DFT results

DFT (r2SCAN) run on tetragonal La2ScSi2 (space group P4/mbm) finished: volume = 26 Å³ per atom